Relaxed structures from a DFT study of these cases:
- N on O's site with added H near the interface of amorphous SiO2 on β-Ga2O3(-201)
- N on O's site near the interface of amorphous SiO2 on β-Ga2O3(-201)

They can include metastable forms and reference structures, such as a clean host or a free molecule. Learned potentials proposed many of the starting structures, and made any amorphous part.

A periodic cell (Ga60HNO155Si33, charge +3, net moment 1 μB), relaxed in r2SCAN:
250
Lattice="10.5862 0 0 0.3246 10.5813 0 0 0 27.0751" pbc="T T T"
Ga 8.01 0.574 0.342
Ga 4.113 6.804 0.273
Ga 10.297 2.879 0.566
Ga 1.776 4.761 0.675
O 9.782 1.112 0.847
O 3.532 5.145 0.899
O 5.827 7.149 0.902
O 8.062 9.385 0.891
O 8.994 6.54 1.046
O 1.447 3.03 1.145
O 2.083 0.364 1.217
O 10.785 8.88 1.246
Ga 6.386 8.82 1.252
O 6.941 1.613 1.406
O 3.051 7.978 1.36
O 4.157 2.389 1.539
O 9.105 3.843 1.537
O 6.294 4.475 1.486
O 5.148 10.105 1.49
O 0.856 5.965 1.684
Ga 0.15 0.054 2.245
Ga 7.476 3.225 2.228
Ga 9.06 8.413 2.225
Ga 4.567 4.208 2.291
Ga 6.632 6.12 2.328
Ga 5.392 1.113 2.395
Ga 1.492 7.535 2.409
Ga 3.53 9.584 2.36
Ga 2.384 2.069 2.462
Ga 9.722 5.443 2.511
O 7.222 7.971 2.957
O 9.548 10.013 3.243
O 0.765 1.484 3.348
O 1.741 9.302 3.312
O 3.515 0.774 3.428
O 5.692 2.83 3.415
O 3.005 3.649 3.401
O 7.987 5.294 3.435
O 5.125 5.694 3.438
O 10.072 7.266 3.405
O 8.5 2.278 3.631
O 6.381 0.054 3.657
O 0.154 4.361 3.721
O 4.543 8.546 3.661
O 2.334 6.518 3.786
Ga 8.068 0.571 4.109
Ga 10.2 2.684 4.175
Ga 1.855 4.806 4.243
Ga 6.222 8.977 4.244
Ga 4.045 6.893 4.271
Ga 5.574 3.067 5.244
Ga 1.573 9.392 5.202
Ga 3.418 0.926 5.296
Ga 7.778 5.215 5.273
Ga 9.96 7.282 5.263
O 7.272 3.532 5.82
O 3.24 9.828 5.842
O 5.1 1.393 5.864
O 9.467 5.62 5.893
O 1.028 7.767 5.883
O 0.099 0.008 6.018
O 7.922 0.67 5.977
O 6.589 6.412 6.003
O 8.756 8.473 5.992
O 2.286 2.132 6.112
O 10.099 2.799 6.053
O 4.441 4.234 6.097
O 1.687 4.901 6.108
O 3.848 7.023 6.116
O 6.029 9.132 6.07
Ga 9.415 10.023 6.941
Ga 6.119 0.294 7.037
Ga 8.344 2.427 6.97
Ga 0.711 1.546 7.091
Ga 2.901 3.667 7.148
Ga 10.507 4.534 7.111
Ga 5.06 5.789 7.09
Ga 2.092 6.651 7.09
Ga 7.22 7.887 7.097
Ga 4.24 8.787 7.133
O 9.501 1.197 8.041
O 6.853 1.784 8.062
O 3.276 5.402 8.142
O 0.542 6.076 8.136
O 5.44 7.518 8.104
O 2.671 8.201 8.116
O 7.62 9.638 8.05
O 4.89 10.344 8.127
O 1.104 3.306 8.165
O 8.943 3.905 8.191
O 1.722 0.499 8.345
O 6.135 4.723 8.279
O 8.274 6.798 8.292
O 10.348 9.022 8.372
O 3.983 2.63 8.452
Ga 5.731 3.014 8.776
Ga 9.953 7.256 8.849
Ga 7.791 5.146 8.945
Ga 1.54 9.405 8.873
Ga 3.409 0.944 8.975
H 9.617 9.824 9.449
Ga 9.103 1.58 9.829
Ga 7.298 9.778 9.883
Ga 0.88 3.408 10.042
Ga 3.114 5.478 10.003
Ga 5.247 7.578 9.974
O 9.136 10.268 10.235
O 6.967 8.059 10.373
O 4.848 5.838 10.484
O 0.189 1.807 10.585
O 6.416 3.112 10.582
O 2.58 3.83 10.623
O 9.833 7.352 10.707
O 4.167 8.853 10.688
O 1.269 9.46 10.709
O 3.077 1.127 10.787
O 7.651 5.33 10.816
O 2.014 6.756 10.764
O 5.952 0.288 10.876
N 7.83 2.564 10.984
O 10.313 4.585 10.959
Ga 7.969 7.078 11.631
Ga 0.477 6.173 11.711
Ga 10.227 9.142 11.7
Ga 1.392 0.669 11.847
Ga 2.672 8.338 11.757
Ga 5.806 4.984 11.926
Ga 4.601 10.426 11.939
Ga 8.7 4.118 11.985
Ga 6.494 1.644 12.118
Ga 3.407 2.781 12.062
O 8.569 8.737 12.402
O 10.318 0.153 12.658
O 4.756 1.645 12.69
O 6.337 6.584 12.661
O 2.89 9.996 12.673
O 4.202 4.384 12.77
O 1.829 2.267 12.934
O 0.68 7.873 12.858
O 1.43 5.134 12.998
O 8.961 5.985 12.985
O 3.621 7.248 13.006
O 6.931 3.808 13.207
O 5.633 9.423 13.238
O 9.627 3.001 13.306
O 7.504 0.702 13.447
Ga 9.25 1.232 13.617
Ga 3.098 5.646 13.627
Ga 7.415 9.473 13.597
Ga 0.77 3.556 13.722
Ga 5.303 7.681 13.763
Si 8.422 6.61 14.469
Si 0.565 7.913 14.503
O 7.383 7.876 14.568
Si 6.97 3.951 14.872
O 0.868 9.428 14.956
O 1.651 6.869 15.069
O 9.771 7.295 15.079
O 7.812 5.301 15.226
O 0.671 4.215 15.421
O 4.778 7.248 15.431
O 9.342 0.593 15.509
O 7.65 2.592 15.493
O 5.486 4.04 15.52
O 3.105 5.14 15.606
Si 1.464 5.498 15.956
Si 0.558 10.494 16.123
O 1.209 1.18 16.303
Si 8.098 1.345 16.42
O 3.253 2.812 16.421
Si 4.163 4.136 16.431
Si 4.828 8.069 16.787
O 3.888 9.418 16.842
O 6.919 0.341 16.853
O 6.37 8.509 17.11
Si 2.159 2.05 17.336
O 0.932 5.929 17.383
O 0.434 9.635 17.452
O 8.958 1.758 17.694
O 4.426 4.635 17.941
O 4.235 7.2 18.032
Si 6.764 9.796 17.994
O 8.118 4.153 18.178
O 3.066 1.111 18.251
O 1.308 3.003 18.325
Si 3.814 10.152 18.306
O 9.133 6.442 18.711
Si 4.852 5.952 18.841
O 6.459 6.129 18.784
Si 10.752 6.291 18.777
O 5.381 10.152 18.811
Si 8.486 2.75 18.885
Si 0.965 9.258 18.959
O 8.01 9.524 18.99
Si 7.888 5.476 19.098
O 2.554 9.506 19.125
O 0.742 7.699 19.263
O 7.111 2.181 19.522
Si 0.655 3.479 19.752
O 0.551 5.091 19.772
O 9.751 2.844 19.875
O 10.523 10.134 19.864
Si 8.973 9.793 20.281
O 4.296 5.932 20.355
O 7.872 4.976 20.632
Si 6.902 1.571 21.025
O 1.49 3.055 21.044
O 8.007 0.412 21.128
O 5.4 1.001 21.192
O 9.097 8.536 21.296
O 3.268 10.351 21.727
Si 7.278 4.359 22.016
Si 4.38 5.617 21.965
O 7.31 2.741 22.055
Si 4.132 0.836 22.181
O 5.719 4.74 22.181
O 3.518 2.294 22.418
Si 2.328 3.363 22.394
O 3.021 4.821 22.372
O 0.877 8.815 22.534
Si 9.82 8.65 22.752
Si 2.143 9.814 22.827
O 4.515 6.906 22.949
O 8.248 4.926 23.166
O 1.156 0.598 23.363
O 9.254 9.997 23.48
O 4.708 0.359 23.616
O 9.332 7.344 23.578
O 1.364 3.151 23.715
O 3.063 9.215 24.015
Si 8.266 6.229 24.119
O 6.742 6.69 24.267
Si 0.837 1.774 24.39
Si 5.205 7.145 24.427
O 9.841 1.634 24.728
Si 4.404 9.895 24.654
Si 8.957 0.243 24.858
O 5.43 8.699 24.901
O 7.632 0.688 25.648
O 8.721 5.787 25.598
O 4.273 6.504 25.578
O 1.535 1.505 25.863
O 9.927 9.724 25.902
O 3.707 0.061 26.059
O 0.252 7.231 26.293
O 1.814 9.404 26.328
Si 2.211 0.235 26.632
O 0.157 4.627 26.691
Si 9.803 6.04 26.733
Si 0.38 8.789 26.656

A periodic cell (Ga60HNO155Si33, charge +1, net moment 1 μB), relaxed in r2SCAN:
250
Lattice="10.5862 0 0 0.3246 10.5813 0 0 0 27.0751" pbc="T T T"
Ga 4.095 6.83 0.302
Ga 7.992 0.595 0.368
Ga 10.261 2.892 0.635
Ga 1.758 4.762 0.687
O 9.778 1.111 0.842
O 3.509 5.164 0.858
O 5.819 7.174 0.901
O 8.049 9.396 0.892
O 1.417 3.033 1.138
O 8.974 6.547 1.055
O 2.063 0.333 1.225
Ga 6.374 8.841 1.306
O 10.765 8.888 1.265
O 6.943 1.638 1.417
O 3.032 7.995 1.387
O 4.109 2.38 1.478
O 6.291 4.48 1.46
O 5.13 10.11 1.515
O 9.068 3.864 1.572
O 0.837 5.97 1.7
Ga 4.555 4.088 2.216
Ga 0.149 0.08 2.275
Ga 5.311 1.212 2.331
Ga 7.44 3.241 2.298
Ga 6.58 6.109 2.329
Ga 9.035 8.451 2.26
Ga 2.47 2.092 2.411
Ga 1.476 7.544 2.428
Ga 3.521 9.607 2.408
Ga 9.694 5.457 2.533
O 7.2 7.998 2.973
O 0.787 1.514 3.329
O 1.706 9.308 3.334
O 9.521 10.05 3.263
O 2.983 3.671 3.416
O 7.955 5.317 3.45
O 5.078 5.676 3.394
O 10.045 7.285 3.418
O 3.482 0.739 3.46
O 5.781 2.873 3.455
O 6.348 0.102 3.638
O 8.527 2.289 3.658
O 10.71 4.38 3.748
O 4.527 8.54 3.682
O 2.303 6.544 3.815
Ga 8.02 0.612 4.136
Ga 10.227 2.678 4.201
Ga 1.842 4.814 4.232
Ga 6.191 9.038 4.248
Ga 4.04 6.87 4.258
Ga 1.555 9.407 5.218
Ga 3.406 0.935 5.298
Ga 5.588 3.081 5.257
Ga 7.774 5.217 5.287
Ga 9.945 7.3 5.276
O 5.085 1.41 5.879
O 7.275 3.551 5.874
O 9.459 5.643 5.907
O 1.01 7.784 5.905
O 3.218 9.838 5.862
O 0.067 0.019 6.026
O 7.884 0.715 6.029
O 6.584 6.412 6.02
O 8.743 8.496 6.003
O 2.251 2.134 6.088
O 10.088 2.799 6.08
O 4.434 4.253 6.08
O 1.674 4.907 6.103
O 3.848 7.027 6.108
O 6.024 9.161 6.078
Ga 9.386 10.047 6.957
Ga 6.093 0.361 7.101
Ga 0.7 1.554 7.095
Ga 8.298 2.457 7.067
Ga 2.894 3.662 7.114
Ga 10.508 4.53 7.103
Ga 5.054 5.784 7.093
Ga 2.094 6.649 7.073
Ga 7.202 7.912 7.092
Ga 4.242 8.794 7.11
O 9.497 1.203 8.086
O 3.274 5.407 8.12
O 0.549 6.07 8.136
O 5.447 7.544 8.089
O 2.686 8.184 8.119
O 7.621 9.675 8.069
O 4.876 10.341 8.133
O 6.774 1.868 8.171
O 1.098 3.306 8.165
O 8.952 3.938 8.184
O 1.711 0.476 8.333
O 6.095 4.723 8.321
O 8.254 6.816 8.295
O 3.916 2.61 8.376
O 10.354 9.004 8.367
Ga 9.948 7.234 8.84
Ga 7.771 5.146 8.91
Ga 1.554 9.38 8.877
Ga 3.391 0.94 8.969
Ga 5.593 3.067 8.961
H 9.67 9.711 9.427
Ga 9.307 1.454 9.919
Ga 5.244 7.661 9.947
Ga 7.34 9.805 9.909
Ga 0.955 3.417 10.042
Ga 3.109 5.528 9.971
O 9.213 10.177 10.238
O 6.974 8.08 10.387
O 4.798 5.971 10.48
O 0.412 1.75 10.562
O 2.627 3.882 10.622
O 9.823 7.309 10.696
O 4.17 8.923 10.674
O 1.292 9.426 10.709
O 3.162 1.145 10.788
O 5.576 3.246 10.822
O 7.648 5.234 10.782
O 2.01 6.778 10.768
O 5.99 0.337 10.858
O 10.361 4.558 10.963
N 8.175 2.393 11.114
Ga 7.964 7.031 11.601
Ga 0.484 6.165 11.699
Ga 2.699 8.367 11.744
Ga 10.255 9.136 11.705
Ga 5.736 4.93 11.801
Ga 1.47 0.716 11.886
Ga 6.469 1.836 11.988
Ga 3.576 2.798 11.994
Ga 8.746 4.084 11.974
Ga 4.647 10.463 11.962
O 8.599 8.699 12.4
O 10.348 0.172 12.643
O 6.355 6.488 12.629
O 2.913 10.012 12.684
O 4.795 1.587 12.786
O 4.205 4.414 12.847
O 1.939 2.306 12.915
O 0.677 7.864 12.861
O 1.415 5.17 13.029
O 8.97 5.958 12.956
O 3.626 7.284 13.016
O 6.971 3.733 13.192
O 5.653 9.374 13.193
O 7.497 0.724 13.404
O 9.688 3.007 13.359
Ga 7.426 9.503 13.528
Ga 9.228 1.245 13.553
Ga 3.101 5.67 13.598
Ga 0.846 3.538 13.713
Ga 5.359 7.63 13.719
Si 8.409 6.59 14.425
Si 0.55 7.893 14.496
O 7.378 7.863 14.512
Si 6.973 3.918 14.835
O 0.852 9.411 14.948
O 1.648 6.878 15.095
O 9.756 7.264 15.064
O 7.799 5.284 15.192
O 0.726 4.184 15.43
O 4.821 7.23 15.407
O 9.335 0.573 15.506
O 7.651 2.584 15.513
O 5.497 4.012 15.518
O 3.126 5.162 15.636
Si 1.486 5.488 15.95
Si 0.541 10.485 16.101
O 1.201 1.166 16.296
Si 8.096 1.322 16.4
O 3.249 2.811 16.425
Si 4.173 4.128 16.415
Si 4.852 8.046 16.757
O 3.916 9.401 16.818
O 6.915 0.322 16.851
O 6.388 8.483 17.123
Si 2.151 2.039 17.321
O 0.93 5.907 17.378
O 0.435 9.624 17.438
O 8.932 1.728 17.7
O 4.451 4.609 17.937
O 4.242 7.18 18.003
Si 6.771 9.784 17.989
O 3.058 1.088 18.231
O 8.091 4.139 18.172
O 1.3 2.974 18.334
Si 3.823 10.133 18.277
O 9.126 6.429 18.695
Si 4.853 5.937 18.822
O 6.459 6.129 18.799
Si 10.746 6.278 18.757
O 5.384 10.143 18.802
Si 8.455 2.731 18.871
Si 0.976 9.239 18.933
O 8.013 9.528 19.001
Si 7.885 5.464 19.092
O 2.567 9.474 19.095
O 0.736 7.685 19.25
O 7.082 2.175 19.532
Si 0.624 3.466 19.741
O 0.53 5.08 19.76
O 9.72 2.836 19.859
O 10.549 10.119 19.853
O 4.285 5.924 20.334
Si 8.999 9.796 20.275
O 7.885 4.967 20.629
Si 6.923 1.553 21.037
O 8.076 0.441 21.114
O 1.419 3.061 21.06
O 5.459 0.903 21.241
O 9.103 8.547 21.299
O 3.295 10.303 21.715
Si 4.378 5.608 21.943
Si 7.284 4.356 22.013
O 7.307 2.736 22.061
Si 4.129 0.823 22.162
O 3.54 2.307 22.224
O 5.722 4.735 22.153
O 3.02 4.811 22.347
Si 2.333 3.349 22.36
O 0.879 8.798 22.535
Si 9.819 8.655 22.762
Si 2.156 9.79 22.82
O 4.508 6.893 22.924
O 8.255 4.92 23.162
O 1.183 0.595 23.311
O 9.267 10.006 23.487
O 9.314 7.344 23.569
O 4.59 0.479 23.67
O 1.445 3.112 23.722
O 3.065 9.197 24.014
Si 8.259 6.221 24.125
O 6.723 6.643 24.248
Si 0.901 1.736 24.396
Si 5.209 7.175 24.394
Si 4.403 9.895 24.648
O 9.906 1.61 24.734
O 5.51 8.749 24.71
Si 8.985 0.245 24.881
O 8.71 5.799 25.603
O 4.266 6.64 25.579
O 7.664 0.717 25.652
O 1.637 1.444 25.828
O 9.926 9.702 25.901
O 4.067 10.51 26.11
O 0.235 7.228 26.305
O 1.804 9.378 26.328
Si 2.245 0.182 26.664
O 10.709 4.632 26.707
Si 0.371 8.781 26.685
Si 9.784 6.041 26.759

A periodic cell (Ga60HNO155Si33, charge +2), relaxed in r2SCAN:
250
Lattice="10.5862 0 0 0.3246 10.5813 0 0 0 27.0751" pbc="T T T"
Ga 4.105 6.812 0.294
Ga 8.005 0.581 0.355
Ga 10.274 2.883 0.611
Ga 1.772 4.748 0.678
O 9.787 1.105 0.841
O 3.52 5.151 0.871
O 5.824 7.155 0.904
O 8.059 9.381 0.881
O 8.996 6.543 1.048
O 2.068 0.326 1.227
O 1.419 3.03 1.157
Ga 6.384 8.825 1.279
O 10.784 8.874 1.253
O 6.961 1.616 1.423
O 3.045 7.979 1.383
O 4.115 2.368 1.479
O 6.299 4.471 1.463
O 5.139 10.092 1.509
O 9.087 3.85 1.57
O 0.853 5.953 1.699
Ga 4.563 4.075 2.214
Ga 9.053 8.424 2.231
Ga 0.167 0.066 2.254
Ga 5.319 1.196 2.316
Ga 7.453 3.231 2.281
Ga 6.585 6.099 2.333
Ga 2.478 2.08 2.412
Ga 1.49 7.529 2.418
Ga 3.53 9.589 2.396
Ga 9.711 5.444 2.52
O 7.211 7.984 2.964
O 9.539 10.027 3.238
O 0.8 1.492 3.336
O 1.722 9.29 3.33
O 5.79 2.859 3.446
O 3 3.648 3.442
O 7.972 5.311 3.446
O 5.094 5.657 3.417
O 10.06 7.269 3.412
O 3.49 0.724 3.462
O 6.341 0.093 3.64
O 8.529 2.286 3.661
O 4.525 8.53 3.688
O 10.718 4.381 3.759
O 2.307 6.534 3.823
Ga 8.033 0.588 4.077
Ga 10.238 2.671 4.167
Ga 1.854 4.802 4.236
Ga 6.198 9.018 4.225
Ga 4.044 6.859 4.258
Ga 5.592 3.072 5.234
Ga 1.581 9.385 5.206
Ga 3.42 0.924 5.293
Ga 7.784 5.209 5.275
Ga 9.965 7.275 5.263
O 5.091 1.411 5.895
O 7.278 3.546 5.874
O 9.462 5.628 5.925
O 1.019 7.774 5.917
O 3.231 9.833 5.881
O 0.108 0.003 6.028
O 7.916 0.667 5.972
O 6.595 6.403 6.019
O 8.764 8.465 6.004
O 2.297 2.122 6.143
O 10.115 2.796 6.062
O 4.46 4.224 6.124
O 1.689 4.9 6.119
O 3.851 7.013 6.119
O 6.03 9.136 6.068
Ga 9.418 10.022 6.924
Ga 6.125 0.295 7.025
Ga 8.357 2.418 6.96
Ga 0.719 1.541 7.091
Ga 2.911 3.664 7.143
Ga 10.52 4.527 7.108
Ga 5.067 5.785 7.087
Ga 2.098 6.644 7.086
Ga 7.223 7.887 7.083
Ga 4.245 8.781 7.125
O 9.505 1.189 8.04
O 7.621 9.634 8.047
O 6.87 1.771 8.086
O 3.279 5.398 8.149
O 5.442 7.52 8.104
O 2.681 8.188 8.134
O 4.904 10.335 8.146
O 1.109 3.303 8.176
O 8.96 3.89 8.221
O 0.55 6.068 8.157
O 6.131 4.731 8.308
O 8.266 6.806 8.31
O 1.718 0.501 8.366
O 10.345 9.026 8.38
O 3.984 2.635 8.479
Ga 5.739 3.011 8.762
Ga 9.954 7.256 8.837
Ga 7.801 5.141 8.936
Ga 1.541 9.399 8.863
Ga 3.415 0.94 8.967
H 9.61 9.828 9.444
Ga 9.09 1.589 9.812
Ga 7.286 9.784 9.866
Ga 0.87 3.41 10.036
Ga 3.107 5.478 9.996
Ga 5.24 7.585 9.963
O 9.128 10.271 10.234
O 6.953 8.072 10.39
O 4.834 5.854 10.497
O 0.172 1.814 10.595
O 6.408 3.111 10.591
O 2.564 3.839 10.637
O 9.828 7.354 10.704
O 4.164 8.854 10.7
O 1.267 9.461 10.707
O 3.073 1.129 10.788
O 7.645 5.33 10.818
O 2.014 6.754 10.777
O 5.95 0.282 10.887
N 7.827 2.565 10.99
O 10.31 4.586 10.973
Ga 7.967 7.08 11.622
Ga 0.47 6.177 11.708
Ga 10.218 9.145 11.682
Ga 1.385 0.667 11.832
Ga 2.666 8.34 11.757
Ga 5.813 4.982 11.904
Ga 4.594 10.423 11.938
Ga 3.402 2.771 12.047
Ga 8.697 4.118 11.981
Ga 6.485 1.645 12.113
O 8.572 8.732 12.411
O 10.314 0.148 12.657
O 4.75 1.641 12.696
O 6.34 6.573 12.672
O 2.882 9.998 12.675
O 4.21 4.372 12.758
O 1.826 2.264 12.935
O 0.674 7.876 12.856
O 1.423 5.141 13.006
O 8.958 5.987 12.987
O 3.614 7.252 13.019
O 6.931 3.808 13.209
O 5.623 9.423 13.247
O 9.62 3.003 13.313
O 7.496 0.705 13.452
Ga 9.243 1.232 13.599
Ga 3.105 5.631 13.595
Ga 7.407 9.474 13.586
Ga 0.766 3.555 13.713
Ga 5.302 7.676 13.761
Si 8.414 6.616 14.463
Si 0.557 7.919 14.497
O 7.377 7.883 14.571
Si 6.965 3.957 14.867
O 0.861 9.436 14.949
O 1.642 6.886 15.078
O 9.763 7.302 15.077
O 7.805 5.308 15.227
O 0.667 4.216 15.415
O 4.791 7.247 15.438
O 9.338 0.6 15.506
O 7.641 2.599 15.497
O 5.48 4.041 15.518
O 3.101 5.145 15.587
Si 1.46 5.503 15.939
Si 0.551 10.5 16.114
O 1.202 1.185 16.307
Si 8.092 1.348 16.412
O 3.24 2.826 16.429
Si 4.154 4.146 16.421
O 6.915 0.342 16.849
Si 4.837 8.075 16.786
O 3.904 9.431 16.832
O 6.378 8.51 17.125
Si 2.148 2.056 17.341
O 0.934 5.918 17.375
O 0.43 9.636 17.441
O 8.941 1.758 17.694
O 4.417 4.651 17.93
O 4.231 7.216 18.033
Si 6.769 9.805 17.999
O 3.061 1.115 18.25
O 8.084 4.149 18.169
O 1.294 2.998 18.338
Si 3.819 10.158 18.297
O 9.123 6.438 18.684
Si 4.844 5.962 18.836
O 6.45 6.139 18.782
Si 10.742 6.291 18.758
O 5.382 10.165 18.809
Si 8.457 2.749 18.88
Si 0.97 9.256 18.944
O 8.014 9.543 18.999
Si 7.877 5.478 19.088
O 2.559 9.499 19.105
O 0.733 7.699 19.243
O 7.087 2.175 19.526
Si 0.626 3.485 19.755
O 0.53 5.098 19.762
O 9.721 2.854 19.866
O 10.541 10.137 19.854
O 4.286 5.934 20.346
Si 8.994 9.806 20.283
O 7.873 4.981 20.622
Si 6.917 1.564 21.037
O 8.061 0.443 21.123
O 1.427 3.077 21.066
O 5.447 0.929 21.229
O 9.109 8.549 21.295
O 3.294 10.318 21.717
Si 7.282 4.367 22.012
Si 4.379 5.617 21.958
O 7.311 2.748 22.053
Si 4.131 0.833 22.168
O 5.721 4.742 22.161
O 3.536 2.313 22.258
Si 2.333 3.361 22.376
O 3.02 4.823 22.361
O 0.889 8.805 22.53
Si 9.83 8.657 22.758
Si 2.162 9.797 22.824
O 4.517 6.906 22.932
O 8.261 4.931 23.153
O 1.188 0.597 23.329
O 9.276 10.008 23.48
O 9.326 7.349 23.57
O 4.62 0.463 23.661
O 1.434 3.123 23.73
O 3.077 9.202 24.014
Si 8.269 6.227 24.121
O 6.735 6.654 24.253
Si 0.895 1.744 24.402
Si 5.218 7.174 24.404
O 9.9 1.615 24.739
Si 4.413 9.899 24.652
O 5.506 8.743 24.756
Si 8.99 0.241 24.874
O 7.665 0.702 25.648
O 8.724 5.795 25.596
O 4.274 6.611 25.578
O 1.62 1.459 25.845
O 9.937 9.699 25.895
O 4.069 10.541 26.103
O 0.257 7.22 26.296
O 1.819 9.381 26.324
Si 2.247 0.193 26.659
O 10.724 4.622 26.701
Si 9.802 6.036 26.744
Si 0.388 8.775 26.67
